Calculated properties

bare (0001)-oriented cobalt surface, ordered monolayer of the carboxylic acid C9H18O2 (R-COOH → RCOO* + ½ H2, R = octyl), Γ = 5.44 molecules nm⁻², 2/cell by optB88-vdW on rev-vdW-DF2 geometries (remark: this kind of calculation missed its lab check; such changes were mostly too negative; noisy by about 0.05 eV) => change in work function on coating -1.54 eV
gas-phase dissociative electron attachment e⁻ + Mo(CO)5(CNMe) → Mo(CO)5 + CNMe⁻ (as loosely held pieces), CNMe: methyl isocyanide by r2SCAN-D4//ωB97X-D3(BJ) (remark: not checked against measurements) => thermochemical threshold energy at 0 K 2.01 eV
gaseous Zr(OMe)2, name: dimethoxozirconium by ωB97M-V//ωB97X-D3(BJ) (remark: not checked against measurements; a ground state's spin is unsure; spin-contaminated) => vertical ionization energy 5.98 eV, adiabatic ionization energy 5.78 eV, vertical electron affinity 0.31 eV, adiabatic electron affinity 0.63 eV
SiHCl2(ads) on TiSi2(021) (C49 structure, Si termination, a < c < b) by rev-vdW-DF2 => net Bader charge on the adsorbate -0.40 e, work function change on adsorption (one adsorbate per 1.36 nm²) 0.04 eV, highest harmonic wavenumber of the adsorbate 1724 cm-1
bare (0001) surface of α-Al2O3, surface Al atom (bonded to 3 O, and to O of the adsorbate; 0.4 Å above the adsorbate-free surface's top heavy atom) beside reacted HCOOH (split into CHO2 (on Al) and H (on O)), at a coverage of 0.73/nm² by r2SCAN on r2SCAN+rVV10 geometries (remark: other products may be lower) => Bader charge of Al (ground state) 2.49 e, Bader charge of Al (with the core hole, counting its charge) 2.99 e
polar orthorhombic (space group No. 29) HfO2 with Sn on 6.25% of cation sites and uncompensated V_O on 1.56% of the O sublattice, σ = 0, Hf30Sn2O63 SQS (one configuration), lowest path found for P reversal of 32 f.u., no constraint on the path by LDA (remark: not checked against measurements; the path passes a structure below both polar states; the saddle is unconfirmed; a path that begins at a vacancy wasn't tried) => switching barrier 63.3 meV per formula unit
free pair of neutral zinc and zirconium atoms, lowest-energy electronic state found by scalar-relativistic r2SCAN => highest occupied orbital energy (1.3 Å apart) -3.47 eV, highest occupied orbital energy (1.4 Å apart) -3.66 eV, highest occupied orbital energy (1.5 Å apart) -3.83 eV, highest occupied orbital energy (1.6 Å apart) -3.81 eV, highest occupied orbital energy (1.8 Å apart) -3.80 eV, highest occupied orbital energy (2 Å apart) -3.77 eV
β-Si3N4(0001) with 6.0 NH2 and 6.0 NH per nm², O atom (in C6O6W; bonded to C; 5.8 Å above the adsorbate-free surface's top heavy atom) of reacted W(CO)6 (turned into C6H2NO6W (with NH2 from the slab, on Si)), coverage 0.67 per nm² by HSE06 ΔSCF on r2SCAN+rVV10 geometries (remark: its lab check passed, but had no case like this; other products may be lower) => core-level O 1s binding energy (from the vacuum level of the adsorbate-free surface, calibrated to one measured line) 536.68 eV
[BF4]⁻ dissolved in water, T-4 geometry, singlet spin state by ωB97M-V/SMD//B3LYP-D4 with no outer waters => intrinsic atomic orbital charge on B 1.15 e, mean intrinsic atomic orbital charge per F ligand -0.54 e
B-O5Ta2, substitutional phosphorus impurity at the oxygen site (PO), site 8f (2 Ta, ⟨d⟩ = 1.92 Å), chemical potentials of the pure elements by r2SCAN with HSE06 band edges (remark: a lower state may be missing; an unsure finite-size correction; not checked against measurements) => formation energy with Fermi level in mid gap 1.50 eV, most stable charge with Fermi level in mid gap 7 e
wurtzite-structure AlN with 18.8% cation-site occupancy by germanium and 6.25% charge-compensating metal-site vacancies, zero stress, one Al36Ge9N48 special quasirandom structure (SQS), single-domain by HSE06 (remark: the same calculation in r2SCAN+rVV10 missed its lab check) => piezoelectric constant d33 5.8 pm/V, piezoelectric constant d31 -2.4 pm/V, piezoelectric constant d15 -2.9 pm/V, piezoelectric constant d33,f of a clamped film (along c) 4.42 pm/V
HF adsorbed on hydroxylated wurtzite ZnO(0001), with 5.6 bridging OH per nm², coverage 0.92 per nm², reacted: split into F (on Zn) and H (on O), 1 F-H bond opened by RPBE-D3//r2SCAN+rVV10 (remark: not checked against measurements; the slab has an unscreened polarization field; other products may be lower) => reactive adsorption energy from the gas (negative if exothermic) -1.67 eV
bare Si(100), with buckled dimers (p(2×2)), surface Si atom (bonded to 3 Si, and to N of the adsorbate; 0.2 Å below the adsorbate-free surface's top heavy atom) beside intact adsorbed SiMe3(NHSiMe3), coverage 0.85 per nm² by HSE06 ΔSCF on r2SCAN+rVV10 geometries (remark: its lab check passed, but had no case like this; at best metastable, as a reacted form is lower) => core-level Si 2p3/2 binding energy (from the vacuum level of the adsorbate-free surface, calibrated to one measured line) 105.20 eV, core-level Si 2p3/2 binding-energy shift (relative to the substrate's own line) 0.90 eV
an extra Sb atom in amorphous WN, relaxed from the largest voids, mean over sites by PBEsol on r2SCAN geometries (remark: the same calculation in r2SCAN missed its lab check; a learned potential made the glass; a lower path may be missing; the glass settled further at some sites; single hops understate the barrier to diffusion) => barrier of the easiest single hop 2.41 eV, solution energy at the easiest hop's saddle (against bulk Sb) 3.79 eV
gas-phase reaction [Pb(OtBu)2]2 → 2 Pb(OtBu)2 by ωB97M(2)//PBE0-D3(BJ) (remark: not checked against measurements) => dissociation enthalpy at 298 K 179.0 kJ/mol
[WOCl(OH)2(H2O)2] in aqueous solution, spin-1/2, in a distorted octahedral environment by B3LYP-D4/C-PCM with no outer waters => O-H bond length of the most positive H 0.974 Å, zero-point energy 209.3 kJ/mol, coordination number of W 6
bare In0.5Ga0.5As(110) surface, etch step HBr(g) → Br (on 1 Ga) + H (on 1 As) (HBr splitting its H-Br bond, starting over Ga and As), 1.46 nm² surface cell by ωB97M-V//r2SCAN+rVV10 (remark: not checked against measurements; the alloy is an ordered stand-in) => adsorption energy before reaction (negative if bound) -0.41 eV, reaction energy (from the separated reactants to the product) -1.25 eV, energy of the same dissociation (from the separated reactants to its lowest product found, which may be bonded otherwise than in the equation) -1.49 eV
wurtzite GaN [P63mc], substitutional tantalum impurity at the gallium site (TaGa) by r²SCAN => distance from the Ta atom to its nearest neighbour, N (charge +2) 1.96 Å, displacement of the Ta atom from the lattice site (charge +2) 0.04 Å, distance from the Ta atom to its nearest neighbour, N (charge +1) 1.96 Å, displacement of the Ta atom from the lattice site (charge +1) 0.10 Å
CH2N(a) → HCN(a) + H(a) on HfN(100)-Hf/N by harmonic transition-state theory on r2SCAN+rVV10//rev-vdW-DF2 (remark: the same calculation in rev-vdW-DF2 missed its lab check on barriers; the program warned about an electronic state) => log10 of the forward rate constant in s⁻¹ (200 °C) 8.7, log10 of the forward rate constant in s⁻¹ (300 °C) 9.1, log10 of the forward rate constant in s⁻¹ (400 °C) 9.5, log10 of the backward rate constant in s⁻¹ (300 °C, per site at unit coverages) 5.7
a single Ir adatom on Cu(110) under 3% of biaxial compression by GGA-PBEsol (remark: not checked against measurements; the adatom is metastable, as it's lower once it enters or rearranges the surface; the adatom is partly embedded, or the surface buckles under it) => hopping diffusion barrier in the easiest direction 0.304 eV, hopping diffusion barrier in the second easiest direction 2.826 eV, barrier for exchange with a surface atom 0.031 eV
yttrium and tantalum co-doped tetragonal-phase Hf0.5Zr0.5O2 (P42/nmc), at 12.5% and 12.5% of cation sites, respectively, stress-free, Hf12Zr12Y4Ta4O64 SQS supercell, one configuration by r2SCAN+rVV10 => density 8.217 g/cm³, effective polar phonon frequency 228 cm-1
amorphous indium zinc oxide (1:5 In:Zn) with one O replaced by Cl, on the site of a host O formerly bound to Zn (1.96 Å), Zn (1.99 Å), Zn (2.01 Å) and Zn (2.09 Å) by HSE06 (remark: a learned potential made the glass; not checked against measurements; one site in one model) => reaction energy of filling the O vacancy (negative if favourable) (from ½Cl2, charge 0 when empty and +1 when filled, Fermi level at the conduction band minimum) -1.84 eV, reaction energy of filling the O vacancy (negative if favourable) (from ½Cl2, charge +2 when empty and +1 when filled, Fermi level at the conduction band minimum) -1.24 eV
parallel-stacked bilayer MoS2 in AbA BcB registry, biaxially strained by -4%, stacking written from the bottom layer up, anion sites capitalized by rev-vdW-DF2 with spin-orbit coupling (remark: not checked against measurements) => splitting of the top two valence bands at K 51 meV, mean electrostatic potential at the upper layer's atoms minus the lower's -44.6 mV
GaSb [F-43m], APB on (110), ε_⊥ = +3% (tension positive), energies as enthalpies at the resulting constant normal stress, period 32 Å by TASK on r2SCAN geometries (remark: not checked against measurements) => computed band gap narrowing 0.098 eV, valence band edge relative to the perfect crystal's 0.056 eV, conduction band edge relative to the perfect crystal's -0.041 eV
CrB-type GeY [Cmcm], r2SCAN cell and atomic positions, with b > a > c by HSE06 + Boltzmann transport with a constant mean free path (remark: not checked against measurements) => transverse orbital magnetoresistance Δρ/ρ (averaged over three axes, with field times mean free path at 100 T nm) 0.68 %, transverse orbital magnetoresistance Δρ/ρ (averaged over three axes, with field times mean free path at 1000 T nm) 29 %, longitudinal orbital magnetoresistance Δρ/ρ (averaged over three axes, with field times mean free path at 100 T nm) 0.41 %, longitudinal orbital magnetoresistance Δρ/ρ (averaged over three axes, with field times mean free path at 1000 T nm) 18 %
bare (110)-oriented molybdenum surface, O atom (bonded to C, and to 3 Mo of the surface) of intact adsorbed acetone, at a coverage of 0.89/nm² by RPBE ΔSCF on r2SCAN+rVV10 geometries => core-level O 1s binding energy (from the Fermi level, calibrated to one measured line) 531.83 eV
monoclinic HfO2 [P21/c], substitutional fluorine impurity at the oxygen site next to interstitial hydrogen (F_O–H_i), O site (3 × Hf, 2.04–2.14 Å), q = 0 by r²SCAN (remark: such values missed their lab check) => initial-state O 1s binding-energy shift from the perfect crystal (one atom 2.4 Å from the defect's centre) 0.21 eV, initial-state O 1s binding-energy shift from the perfect crystal (one atom 2.6 Å from the defect's centre) 0.03 eV, initial-state O 1s binding-energy shift from the perfect crystal (one atom 2.7 Å from the defect's centre) 0.12 eV, initial-state O 1s binding-energy shift from the perfect crystal (one atom 2.9 Å from the defect's centre, the lower in value of 2 sorts there) -0.24 eV, initial-state O 1s binding-energy shift from the perfect crystal (one atom 2.9 Å from the defect's centre, the higher in value of 2 sorts there) -0.04 eV, initial-state O 1s binding-energy shift from the perfect crystal (one atom 3.0 Å from the defect's centre) 0.13 eV
Rh_Pt in free-standing monolayer 1T-PtSe2 by dielectric-dependent range-separated hybrid r2SCAN (remark: such values missed their lab check) => transition level above valence band (+1/0) 0.15 eV, transition level below conduction band (+1/0) 2.33 eV, transition level relative to the vacuum level (+1/0) -6.30 eV, transition level above valence band (0/-1) 0.89 eV, transition level below conduction band (0/-1) 1.58 eV, transition level relative to the vacuum level (0/-1) -5.55 eV
Ni2Si [Pnma], unsupported nanowire of diameter 0.64 nm with its axis along [001], made, 21-atom Ni14Si7 repeat unit, axial transport at 300 K by r²SCAN (remark: not checked against measurements) => ballistic conductance (Fermi level shifted by -0.2 eV) 3.59 G₀, ballistic conductance (Fermi level shifted by -0.1 eV) 2.45 G₀, ballistic conductance (Fermi level shifted by +0.1 eV) 3.13 G₀, ballistic conductance (Fermi level shifted by +0.2 eV) 2.58 G₀
gas-phase reaction InMe2(OiPr) → InMe2 + OiPr by a collision-limit estimate on ωB97M(2)//PBE0-D3(BJ) (remark: not checked against measurements) => log10 of an upper bound on the high-pressure rate constant in s⁻¹ (200 °C) -19.0, log10 of an upper bound on the high-pressure rate constant in s⁻¹ (300 °C) -12.3, log10 of an upper bound on the high-pressure rate constant in s⁻¹ (400 °C) -7.6
the reaction Al(CH3)2ClF* → Al(CH3)2F* + Cl* on Al/Ir-terminated IrAl(110) by harmonic transition-state theory on RPBE//rev-vdW-DF2 (remark: only an estimate, as no saddle converged) => log10 of the forward rate constant in s⁻¹ (200 °C) 6.7, log10 of the forward rate constant in s⁻¹ (300 °C) 7.8, log10 of the forward rate constant in s⁻¹ (400 °C) 8.5, log10 of the backward rate constant in s⁻¹ (300 °C, per site at unit coverages) 3.1
BP [F-43m], shifted (110) APB, image separation of 30 Å by r²SCAN (remark: not checked against measurements) => computed band gap narrowing 0.175 eV, valence band edge relative to the perfect crystal's 0.150 eV, conduction band edge relative to the perfect crystal's -0.025 eV